Computed values

Compound & Space group & System & Functional & Remark & Result \\
\hline
α-quartz silicon dioxide & - & interstitial Cu atom neighboring a N-for-O substitution (Cu$_{\mathrm{i}}$–N$_{\mathrm{O}}$), charge -1, spin 1/2, about C1 symmetry, nucleus: Cu with 1 N at 1.90 Å, 1 Si at 2.31 Å and 1 O at 2.36 Å, part of the defect and with the most spin & DD-PBE0 on HSE06 geometries & transition-metal guests' couplings missed their lab check; this charge is never the stable one & ⁶³Cu isotropic hyperfine constant 2393 MHz; dipolar ⁶³Cu hyperfine coupling A$_{dip}$ (A∥ = A$_{iso}$ + 2A_dip) 49.9 MHz \\
bare Mo(110) slab & - & surface Mo atom (bonded to H and 10 Mo; 0.1 Å above the adsorbate-free surface's top heavy atom) beside intact adsorbed acetylacetone (enol), adsorbate coverage of 0.89 per nm² & RPBE ΔSCF on r2SCAN+rVV10 geometries & its lab check passed, but had no case like this & Mo 3d5/2 XPS peak position on a Fermi-referenced binding-energy scale calibrated with one measured line 227.76 eV; ΔE$_{B}$(Mo 3d5/2) relative to the substrate line -0.14 eV \\
amorphous InGaZnO$_{4}$ & - & O atom (bonded to 2 In, 1 Ga and 1 Zn; 2.62 Å from the defect) at interstitial H (charge -1; as a hydroxyl; nearest metals Zn at 2.4 Å, Ga at 2.4 Å, Zn at 2.5 Å, In at 2.7 Å and In at 2.8 Å) & r²SCAN & such values missed their lab check; a learned potential made the glass; metals trap two of the electrons, and in HSE06 such forms are almost never as stable as charge +1 & electric quadrupole coupling constant C_Q of the O-17 nucleus 2.72 MHz; EFG asymmetry parameter η 0.69 \\
Si0.5Ge0.5(100)-(2×1), with one H on each dimer atom & - & etch step (*Ge)(*GeH)(*Si)SiH + H2O(g) + H2O(g) → (*Ge)(*GeH)(*Si)Si(OH) + H2(g) + H2O(g) (H2O replacing H, with a second H2O as the proton's relay), at a site where one Si atom starts bonded to H at 1.49, Si at 2.36, Ge at 2.40, Ge at 2.45 Å, 1.22 nm² cell & ωB97M-V//r2SCAN+rVV10 with a CCSD(T) cluster correction & r2SCAN+rVV10 missed its lab check on barriers; one random arrangement of the alloy & E(TS) − E(adsorbed state) 1.53 eV; transition state energy with respect to the separated reactants 0.89 eV; reverse activation barrier relative to the adsorbed products 1.95 eV; E$_{a}$,overall (largest rise from any state to a later one, incl. desorption) 1.53 eV \\
a-InGaZnO (In:Ga:Zn = 3:1:2) & - & In atom (bonded to 5 O at 2.08 to 2.22 Å), quenched, defect-free, sample ID 7 & r2SCAN with semicore states & such values missed their lab check, which had only other elements; a learned potential made the glass & ¹¹⁵In NQCC (C_Q) 134 MHz \\
monoclinic hafnia & - & interstitial F atom (F$_{\mathrm{i}}$), minimum-energy geometry along the jump path & r²SCAN & not checked against measurements & lowest principal value of the force dipole tensor at defect charge q = -1, Fermi level at the top of the valence band (positive when it dilates the crystal) 1.5 eV; intermediate principal double-force moment of the defect (elastic dipole, positive = expansive), charge -1, Fermi level at the top of the valence band 4.6 eV; P$_{1}$ in the -1 charge state for E$_{F}$ = E$_{v}$ (elastic dipole principal values ordered P$_{1}$ ≥ P$_{2}$ ≥ P$_{3}$, positive for dilatation of the crystal) 7.4 eV \\
nucleophilic cleavage of the Ge–H bond in GeH(GeH$_{3}$)$_{2}$–H (a cluster model for Ge) by the F⁻ anion in aqueous media & - & no further explicit waters, etchant at 1 mol/L, direct path with no adduct & ωB97M-V/SMD//B3LYP-D4 & this method missed its lab check; with so few waters the separated reactants lie too high, so the etchant seems too reactive & G(reactant complex) − G(separated reactants) at 25 °C 15.8 kJ mol⁻¹; Gibbs energy ΔG of the post-reactive complex relative to the reactants at infinite separation (25 °C) 113.2 kJ mol⁻¹ \\
diamond cubic Si & Fd-3m & Se on Si's site next to a vacancy of Si, charge 0, spin 1, about C3v symmetry, nucleus: Si with 4 Si at 2.36 Å, 3.96 Å from the atom with the most spin, mean of 3 alike & r2SCAN on HSE06 geometries & the ground state is unsure & N↑ − N↓ in the atom's Voronoi cell 0.025 electrons \\